Simulation summary

Task: estimate the r2SCAN+rVV10 result for BSe2 (space group P2_1, monoclinic) (NM calculation).
Answer: atomic volume 24.6 Å^3/atom